formula, method, remark, log10 of the desorption rate constant in s⁻¹ at 200 °C, log10 of the desorption rate constant in s⁻¹ at 300 °C, log10 of the desorption rate constant in s⁻¹ at 400 °C
O₂ adsorbed on η2-CuAl(001) terminated by Al and Cu (axes b < c < a), detailed balance with unit sticking on r2SCAN+rVV10//rev-vdW-DF2, "the same calculation in rev-vdW-DF2 missed its lab check on binding energies; some starts fell apart, so it may be short-lived", -18.3, -12.3, -8.1
CH₃OH adsorbate on the Si/Ti-terminated Ti₅Si₃(0001) facet, detailed balance with unit sticking on rev-vdW-DF2, this method missed its lab check on binding energies; the program warned about an electronic state, 5.4, 7.2, 8.4